Simulation summary

* niobium in place of an nickel atom in amorphous Ni60Nb40, mean over sites: DFT (r2SCAN) (remark: not checked against measurements; a learned potential made the glass; only 2 sites gave a value) substitution energy (against bulk Nb and bulk Ni) 1.06 eV
* β-ZrF4(100) + 1 ZrF4 unit, reaction Zr(OCH3)3* + F* + Si(CH3)3(OCH3)(g) → Zr(OCH3)4* + SiF(CH3)3(g) at the added Zr atom (originally bonded to 6 F), 1.54 nm² cell: r²SCAN+rVV10 (remark: not checked against measurements) reaction energy of the ligand's uptake -0.26 eV
* clean GaAs(110), reaction H2Se(g) → SeH* + H* (dissociative adsorption; SeH goes to the Ga atom and H to the As atom) at two bonded surface atoms (bare Ga and bare As), 1.35 nm² cell: transition-state theory on ωB97M-V//r²SCAN+rVV10 (remark: r2SCAN+rVV10 missed its lab check on barriers) log10 of the rate of crossing the barrier in s⁻¹ (from the gas at 1 Torr, per free site, 400 °C) 0.5, log10 of the rate of crossing the barrier in s⁻¹ (from the gas at 1 Torr, per free site, 550 °C) 0.8, log10 of the rate of crossing the barrier in s⁻¹ (from the gas at 1 Torr, per free site, 700 °C) 1.1, log10 of the rate constant of crossing the barrier in s⁻¹ (from the adsorbed state, 400 °C) 6.2, log10 of the rate constant of crossing the barrier in s⁻¹ (from the adsorbed state, 550 °C) 7.5, log10 of the rate constant of crossing the barrier in s⁻¹ (from the adsorbed state, 700 °C) 8.4
* a free-standing (0001) film of 7 cation layers cut from α (corundum, R-3c) Al2O3, indexed on a 4.8 × 4.8 × 13.0 Å cell, 2×2 cell, bare, doped with 1 In for Al per 78 Å² cell, dopants in the outermost cation layer: r²SCAN+rVV10 (remark: not checked against measurements) solution energy (taking up bixbyite In2O3 and giving off corundum) 0.757 eV per In, change on doping in the vacuum-level step (face near the dopants minus far face) -0.50 eV
* a shorted capacitor of polar (Pca21) Hf0.5Zr0.5O2 (111) between Rh(111) electrodes, 6 cation planes thick, ordered alloy, fcc Rh strained to fit the film, abrupt single-domain model, polarization counted from cubic fluorite, polarized from bottom to top, with one O vacancy just under cation plane 3 from the bottom (by its place in the cubic fluorite), on a site that is threefold in the bulk, one per 45 Å², neutral cell, planes counted from the interface that the polarization points away from: r²SCAN+rVV10 (remark: not checked against measurements; the defect may be spread over several sites) out-of-plane polar cation-anion offset in cation plane 1 -0.18 Å, out-of-plane polar cation-anion offset in cation plane 2 -0.15 Å, out-of-plane polar cation-anion offset in cation plane 3 0.16 Å, out-of-plane polar cation-anion offset in cation plane 4 0.17 Å, out-of-plane polar cation-anion offset in cation plane 5 0.19 Å, out-of-plane polar cation-anion offset in cation plane 6 0.25 Å
* amorphous In-Ga oxide (In:Ga = 2:1), O atom (bonded to 4 In at 2.11 to 2.22 Å), defect-free, quenched sample 5: HSE06 on r²SCAN geometries (remark: such values missed their lab check; a learned potential made the glass) quadrupole coupling C_Q of ¹⁷O -1.53 MHz
* HfSiO4 (I41/amd), Al on Si's site next to Al on Si's site, charge -1, spin 1/2, about Cs symmetry, nucleus: Al with 4 O at 1.72 to 1.73 Å, part of the defect, 3.29 Å from the atom with the most spin: hybrid DFT (HSE06) (remark: this charge is never the stable one; the isotropic part lacks core polarization) principal ²⁷Al hyperfine value (smallest in size) -2.35 MHz, principal ²⁷Al hyperfine value (middle in size) -3.37 MHz, principal ²⁷Al hyperfine value (largest in size) -3.81 MHz
* pseudomorphic Al0.25Ga0.75N on GaN(0001), N atom (bonded to 1 H at 1.00 Å and 3 Ga at 1.95 Å; bonded to the added H; 1.2 Å into the Al0.25Ga0.75N from the interface at the Ga face (0001) of GaN) at interstitial H (charge +1; 0.2 Å into the Al0.25Ga0.75N from the interface at the Ga face (0001) of GaN) in a stack: hybrid DFT (HSE06) (remark: one small model of the interface; the alloy is an ordered stand-in) intrinsic-atomic-orbital (IAO) charge of N (ground state) -0.79 e
* polar o-phase (Pca21) Hf0.5Zr0.5O2 (101) film with 8 layers of metal ions and vacuum on both sides, polar axis c, Hf and Zr in alternate planes, with 3 HCl taken up on each face per 37 Å² cell: r²SCAN+rVV10 (remark: not checked against measurements; it may have no barrier to the lower form; only metastable) effective coordination number in cation layer 7 (counted from the polarization's positive face) 6.7, effective coordination number in cation layer 8 (counted from the polarization's positive face) 6.2
* clausthalite (PbSe), substitutional F on the Se site: r²SCAN+rVV10 with HSE06 band edges + a hydrogenic model with r²SCAN's band mass (remark: spin-orbit coupling matters here, and is left out; this method missed its lab check) transition level above valence band (+1/0) 0.72 eV, transition level below conduction band (+1/0) 0.00 eV
* the aqueous oxidation of the Si-Ge bond of Si(GeH3)3-GeH3 (a cluster model of SiGe) by H2O2 with NH3, 3 further explicit waters, etchant at 1 mol/L, its parts already together, multistep oxidation: ωB97M-V/SMD//B3LYP-D4 (remark: this method missed its lab check) electronic energy of the reactant complex relative to the separated reactants -33.7 kJ/mol, electronic energy of the first transition state relative to the separated reactants (Si-O forms) 0.7 kJ/mol, electronic energy of the intermediate relative to the separated reactants (adduct) -8.2 kJ/mol, electronic energy of the second transition state relative to the separated reactants (Ge-O forms, Si-Ge breaks and O-O breaks) 40.1 kJ/mol, electronic energy of the product complex relative to the separated reactants -436.3 kJ/mol
* reaction H2* + Cl* → HCl* + H* on Al/Cu-terminated η2-CuAl(001) (axes b < c < a): r²SCAN+rVV10//rev-vdW-DF2 (remark: not checked against measurements) reaction energy (each species adsorbed separately) 1.35 eV
* Si (Fd-3m), Ru_i at the interstitial-type Frank partial, Burgers vector 1/3⟨111⟩, line along ⟨110⟩, fault plane (111), core structure: 5/7 ring, with every atom fourfold, one defect per 15.4 Å of line: HSE06 on r²SCAN geometries (remark: not checked against measurements) most stable charge state (at the core, Fermi level at mid-gap) 0.00 e, most stable charge state (in the bulk, Fermi level at mid-gap) 0.00 e, transition level above the bulk valence band (+1/0, in the bulk) 0.12 eV, transition level above the bulk valence band (0/-1, in the bulk) 1.14 eV
* 4H-SiC, Cl–N complex (Cl_{C}–N_{i}), 4H polytype, charge -1, spin 1/2, on the hexagonal site of C, about Cs symmetry, nucleus: Si with 4 C at 1.84 to 1.90 Å and 1 Si at 2.51 Å, 2.51 Å from the atom with the most spin, mean of 2 alike: DD-PBE0 on HSE06 geometries (remark: rough, as it's sensitive to the k-mesh; the isotropic part lacks core polarization) isotropic ²⁹Si hyperfine coupling a -28.7 MHz, axial ²⁹Si hyperfine coupling b (A∥ = a + 2b) -1.28 MHz
* aqueous protolysis reaction [Ru(C3H4N2)2(H2O)4]³⁺ ⇄ [Ru(C3H4N2)2(OH)(H2O)3]²⁺ + H⁺, ligand, in any protonation state: imidazole: ωB97M-V/C-PCM//B3LYP-D4 with no outer waters and a literature proton hydration energy (remark: the same calculation in ωB97M-V/SMD missed its lab check) pKa at 25 °C -11.5
* amorphous multicomponent oxide with In, Ga and Zn cations in a mole ratio of 1:4:1, O atom (bonded to 2 Ga and 1 Zn; 2.53 Å from the defect) at an O vacancy holding two H (charge +2; as one H on metal and a hydroxyl; the missing O was bonded to 2 Ga and 1 Zn; nearest metals Ga at 1.8 Å, Ga at 1.9 Å, Zn at 2.6 Å, Ga at 2.9 Å and Ga at 3.7 Å): HSE06 on r²SCAN geometries (remark: such values missed their lab check; a learned potential made the glass) quadrupole coupling C_Q of ¹⁷O 5.59 MHz